When the (110) facet of Ag2Au3 [#139] (4.0 Å thick layer) is calculated with HSE (remark: doubtful: it includes the strain energy of another functional's geometry), the surface energy is 0.96 J m⁻².

We ran r2SCAN+D3(BJ) on the (001) facet of baryte (BaSO4) (7.1 Å thick layer) and found that its surface energy is 0.51 J m⁻².

We ran r²SCAN on the (100) facet of Ag2Ca3F8 [#10] (13.3 Å thick layer) and found that its surface energy is 0.34 J m⁻².

We ran GGA-PBEsol on the (110) surface of SrN [C2/m] (9.0 Å film) and found that its surface energy is 0.79 J m⁻².

When the (101) surface of VMo2B2 [P4/mbm] (9.6 Å film) is calculated with MS-B86bl (remark: doubtful: it includes the strain energy of another functional's geometry), the surface energy is 3.61 J m⁻².

When the (001) facet of rock-salt InSe (14.5 Å thick layer) is calculated with vdW-DF-cx (remark: doubtful: it includes the strain energy of another functional's geometry), the surface energy is 0.41 J m⁻².

We ran GGA-PBEsol on the (11-20) facet of Ca2BaBr6 [#162] (14.7 Å thick layer) and found that its surface energy is 0.25 J m⁻².

When the (101) facet of In4AuPd [#123] (7.4 Å thick layer) is calculated with r2SCAN+D3(BJ)-ATM, the surface energy is 0.87 J m⁻².

When the (110) surface of Nb2IrPd [P4/mmm] (4.0 Å film) is calculated with r2SCAN+rVV10, the surface energy is 2.77 J m⁻².

When the (10-11) facet of SnMn [#191] (10.6 Å thick layer) is calculated with r²SCAN, the surface energy is 1.07 J m⁻².

When the (010) facet of Au2RbPSe4 [#23] (12.0 Å thick layer) is calculated with r2SCAN+D3(BJ)-ATM, the surface energy is 0.20 J m⁻².

When the (100) facet of CuClI [#2] (12.1 Å thick layer) is calculated with GGA-PBEsol, the surface energy is 0.24 J m⁻².

We ran SevenNet-0 (machine-learned potential) on the (100) surface of ScAgGa [Immm] (6.7 Å film) and found that its surface energy is 1.08 J m⁻².

When the (001) facet of cotunnite-type MnF2 (10.3 Å thick layer) is calculated with GGA-PBEsol (remark: not the ground state; doubtful: the cells may differ in a second way, such as a distortion that only some of them made, so their differences needn't come from the stated change), the surface energy is 0.18 J m⁻².

When the (001) facet of SnIn4Mg4 [#139] (4.4 Å thick layer) is calculated with HSEsol (remark: doubtful: it includes the strain energy of another functional's geometry), the surface energy is 0.65 J m⁻².

When the (100) facet of WRuO5 [#51] (7.7 Å thick layer) is calculated with HSE03 (remark: doubtful: it includes the strain energy of another functional's geometry), the surface energy is 0.89 J m⁻².